First-principles data

Compound	System	Theory	Remark	Total electron impact ionisation cross-section at 70 eV [Å²]	Total electron impact ionisation cross-section at 100 eV [Å²]	Total electron impact ionisation cross-section at 200 eV [Å²]	Total electron impact ionisation cross-section at 500 eV [Å²]	Total electron impact ionisation cross-section at 1000 eV [Å²]
gaseous Ni(PF3)4	name: tetrakis(trifluorophosphine)nickel	binary-encounter-Bethe (BEB) theory on Hartree-Fock orbitals with an ωB97M-V threshold	not checked against measurements; its ionization threshold is unsure; Hartree-Fock's electronic state may differ from DFT's	19.8	21.8	20.8	14.2	9.19
gaseous TaH2F2	name: difluorodihydridotantalum	binary-encounter-Bethe (BEB) theory on Hartree-Fock orbitals with an ωB97M-V threshold	not checked against measurements; Hartree-Fock's electronic state may differ from DFT's	6.75	6.84	5.84	3.68	2.30
gaseous SnMe3(OCH2CF3)	name: trimethyl(2,2,2-trifluoroethoxo)tin	binary-encounter-Bethe (BEB) theory on Hartree-Fock orbitals with an ωB97M-V threshold	not checked against measurements	19.3	19.4	16.2	9.89	6.11
gaseous MoO2	name: molybdenum dioxide	binary-encounter-Bethe (BEB) theory on Hartree-Fock orbitals with an ωB97M-V threshold	not checked against measurements; Hartree-Fock's electronic state may differ from DFT's	7.26	7.33	6.20	3.85	2.39
gaseous GeCl3(dmp)	name: trichloro(3-dimethylaminopropyl)germane	binary-encounter-Bethe (BEB) theory on Hartree-Fock orbitals with an ωB97M-V threshold	not checked against measurements	26.7	25.9	20.4	11.8	7.15
gaseous SiCl(OSiH3)	name: chloro(siloxo)silicon	binary-encounter-Bethe (BEB) theory on Hartree-Fock orbitals with an ωB97M-V threshold	not checked against measurements	11.2	10.7	8.32	4.78	2.87
gaseous RuH2(CO)3	name: tricarbonyldihydridoruthenium	binary-encounter-Bethe (BEB) theory on Hartree-Fock orbitals with an ωB97M-V threshold	not checked against measurements; Hartree-Fock's electronic state may differ from DFT's	13.2	13.4	11.4	7.04	4.37
gaseous MoFCl	name: chlorofluoromolybdenum	binary-encounter-Bethe (BEB) theory on Hartree-Fock orbitals with an ωB97M-V threshold	not checked against measurements; Hartree-Fock's electronic state may differ from DFT's	8.60	8.52	7.01	4.26	2.62
gaseous As(vinyl)	name: vinylarsenic	binary-encounter-Bethe (BEB) theory on Hartree-Fock orbitals with an ωB97M-V threshold	not checked against measurements	8.80	8.27	6.25	3.53	2.11
gaseous thd	name: the neutral radical of the 2,2,6,6-tetramethyl-3,5-heptanedionato ligand	binary-encounter-Bethe (BEB) theory on Hartree-Fock orbitals with an ωB97M-V threshold	not checked against measurements	27.3	27.2	22.2	13.2	8.09
gaseous HiPr-fmd	name: N,N'-diisopropylformamidine	binary-encounter-Bethe (BEB) theory on Hartree-Fock orbitals with an ωB97M-V threshold	not checked against measurements	22.0	21.6	17.3	10.2	6.19
gaseous CH2FCHF	name: 1,2-difluoroethyl radical	binary-encounter-Bethe (BEB) theory on Hartree-Fock orbitals with an ωB97M-V threshold	not checked against measurements	5.86	6.17	5.47	3.50	2.20